Computed values

CH3N(CH3)CH2CHN(CH2)CH3 adsorbed on the Al/Co-terminated CoAl(110) surface by rev-vdW-DF2 → smallest bond length between C of the adsorbate and Co of the surface 2.01 Å, smallest bond length between N of the adsorbate and Al of the surface 2.06 Å, maximum C-N bond length within the adsorbate 1.51 Å, intramolecular C–C bond length of the adsorbed species 1.53 Å
(benzene)(1,3-cyclohexadiene)ruthenium adsorbed on bare Co(0001), coverage 1.19 per nm², intact by rev-vdW-DF2 (remark: partly dissociated, with a bond stretched by over 18%) → shortest C_ads–Co_surf bond distance 2.02 Å
CNC(CH3)NC adsorbed on Co/Si-terminated CoSi(100) by rev-vdW-DF2 → smallest bond length between C of the adsorbate and Co of the surface 1.74 Å, maximum C-N bond length within the adsorbate 1.34 Å, intramolecular C–C bond length of the adsorbed species 1.49 Å, carbon–hydrogen bond length in the adsorbate 1.10 Å
CoCp(CO)2 adsorbed on bare CoSi2(111), ending in a Si-Co-Si trilayer, coverage 0.91 per nm², intact by rev-vdW-DF2 (remark: partly dissociated, with a bond stretched by over 18%) → shortest C_ads–Co_surf bond distance 1.82 Å